Computed values

crystal  space group  case  functional  remark  electron effective mass m* [m_0]
Sr2PbTiO6  P4/mmm  -  TPSS  -  0.20
ordered Ga0.75Al0.25N  Pm  -  GGA-PBE  -  0.20
In2GaAl3N6  P31m  -  r²SCAN  -  0.20
Ca2BeF6  Immm  -  PBE+D3(BJ)  -  0.59
SrSnBr4  P4/nmm  at 4 GPa  LDA  -  0.44
ordered ScGa0.5Al0.5O3  Cm  -  GGA-PBE  -  0.60
KLaHfTiO6  Pmm2  -1.2% biaxial strain in the (100) plane  GGA-PBEsol  -  0.92
2H-WTe2  P6_3/mmc  +0.75% biaxial strain in the (0001) plane  rev-vdW-DF2  -  0.44
ordered Ge0.5Sn0.5Si2N4  P1  +1.2% uniaxial strain along [100]  GFN1-xTB (tight binding)  -  0.76
Sr2ZrSnO6  Pmna  -  vdW-DF2  -  0.40
Au3TaS2Te2  Cmm2  -2.4% biaxial strain in the (010) plane, other dimensions held  SCAN  -  0.26
AlCl3  C2/m  +1.2% biaxial strain in the (001) plane  PBE+D3  doubtful  0.56
ordered SrZr0.5Ti0.5O3  Amm2  at 2 GPa  LDA+U  doubtful  2.75
In6P5As  C222  -2.4% biaxial strain in the (001) plane  r²SCAN+D3(BJ)  -  0.07
Al3PAs2  P3m1  on the lattice of Ga3PAs2  GGA-PBEsol  -  0.31
M'-YTaO4  -  +1.5% biaxial strain in the (100) plane  LDA  -  1.58
WMoO6  P21  +2.25% uniaxial strain along [100]  GGA-PBEsol  doubtful: the cells may differ in a second way, such as a distortion that only some of them made, so their differences needn't come from the stated change  0.42
HfZr2SiO8  Amm2  -  r²SCAN+rVV10  -  0.84
CdZrO3  R3c  -1.5% uniaxial strain along [1-100]  GGA-PBEsol  -  0.41
ordered Cd0.75Zn0.25Te0.5Se0.5  Pm  -2.25% biaxial strain in the (001) plane, other dimensions held  PBE+D4  -  0.07
Bi2SbTe3  P3m1  -1% biaxial strain in the (0001) plane  PBE+D3(BJ)  doubtful: the gap is so narrow that the bands may be inverted  0.09
Ge2SbScTe5  P3m1  -  GLLB-SC  -  0.58
ordered Sc0.125In0.5Al0.375N  Pm  -  GGA-PBEsol  -  0.18
PHF2  P2_12_12_1  -0.75% biaxial strain in the (001) plane  rev-vdW-DF2  doubtful  0.98